Calculated properties

ordered TiSi0.5Ge0.5 (#47), As_Si, 1-in-8 replacement / PBE / a-axis lattice constant 3.668 Å / cell parameter along the b axis 3.747 Å / c lattice constant 4.551 Å / mean distance between the dopant and its 12 nearest neighbours 2.883 Å / atomic volume change ΔΩ/Ω0 1.261 %
Ni2AsBi (#187), (11-20) face, film 7.6 angstroms in thickness / PET-OMat-S (machine-learned potential) / surface energy γ 0.75 J/m²
ThPdSn (#216), (110) face, film 9.5 angstroms in thickness / r2SCAN / calculated energy gap 0.24 eV
CoFe (#11), neutral Co_Fe, Fe-rich environment, 32 atoms per supercell / MACE-MPA-0 (machine-learned potential) / E_f 0.13 eV
zinc-blende CdS (F-43m), (110) surface, 6.2 Å film / r2SCAN / calculated smallest direct gap 2.159 eV; vs experiment: bulk CdS (β, zincblende, F-43m): band gap 2.5 eV
Si3C2 (#166), neutral F_i, periodic cell with 40 atoms / PBE / maximum atomic displacement in the host lattice 0.079 Å
Ni4SiGe3 (Pm), Al substituting for Ge (site 3 of 3), 8.33% Al / PBE / a-axis lattice constant 5.366 Å / cell parameter along the b axis 3.418 Å / c lattice constant 5.811 Å / mean distance between the dopant and its 6 nearest neighbours 2.447 Å / atomic volume change ΔΩ/Ω0 -0.251 %
MnZnOS (#156), (11-20) face, film 3.6 angstroms in thickness / PBE / magnetization M 1.25 μB/atom
Mg3Cd5Se2Te6 (#160) / HSE06@PBE / calculated maximum bandgap in the neighbourhood of the Fermi energy 1.384 eV / calculated energy gap between occupied and unoccupied states 1.384 eV
CSi3 (#156), (11-20) face, film 6.7 angstroms in thickness / r2SCAN / E_vac − E_VBM 4.85 eV
NaCl-type HfC, neutral B_i, periodic cell with 32 atoms / TPSS / mean density of states in a window of roughly ±0.4 eV centred on EF 0.184 states/eV per atom
CdHgPCl (#160), two-dimensional (2D) nanosheet, 3-layer stack / PBE+D3(BJ) (remark: doubtful: the k-mesh, or the interpolation on it, may be too coarse) / work function Φ 4.33 eV
PbSnS2 (#38), (010) face, film 8.2 angstroms in thickness / r2SCAN / calculated energy gap 1.44 eV; vs experiment: bulk PbSnS2 (Pnma): optical gap 1.05 eV
ordered Hf0.5Ti0.5C (#166), (11-20) face, film 6.3 angstroms in thickness / PET-MAD-S 1.6 (machine-learned potential) / surface energy γ 3.73 J/m²
Y2HfO5 (#63), (001) face, film 5.4 angstroms in thickness / HSE06@PBE / electron affinity χ 1.27 eV
orthorhombic Cd2SnO4, Cu_Cd, 1-in-8 replacement / PBEsol (remark: doubtful) / total spin magnetic moment of the cell 0.000 μ_B / largest on-site spin moment 0.000 μ_B
Cu2InGaW4O16 (#5) / r2SCAN / D_calc 8.025 g/cm³ / nearest-neighbor distance averaged over all atoms 1.890 Å / a-axis lattice constant 9.425 Å / cell parameter along the b axis 11.54 Å / c lattice constant 4.957 Å / interaxial angle β in the conventional cell 91.11 degrees
Sn3Ge3N8 (R-3m), neutral N interstitial, 28-atom cell, from the pure elements / MACE-MPA-0 (machine-learned potential) / E_f 2.77 eV
SnSi7 (P-43m), neutral Sn vacancy, 32-atom cell / AM05 (remark: doubtful) / total spin magnetic moment of the cell 0.225 μ_B / largest on-site spin moment 0.015 μ_B
WRuO4 (#65) / PBEsol / lowest zone-center optical phonon frequency (negative if imaginary) 131.6 1/cm
CaF2-type PtGa2, (110) face, film 6.3 angstroms in thickness / PBE / mean density of states in a window of roughly ±0.2 eV centred on EF 0.632 states/eV per atom
MoIr (#187), (11-20) face, film 8.2 angstroms in thickness / PBEsol (remark: doubtful) / mean density of states in a window of roughly ±0.2 eV centred on EF 0.998 states/eV per atom
NiAs-type PtSb (#194), (11-20) face, film 10.6 angstroms in thickness / PBE / surface energy γ 0.64 J/m²
HfO2 (#137), (100) face, film 7.1 angstroms in thickness / HSE06@PBE / E_vac − E_VBM 6.98 eV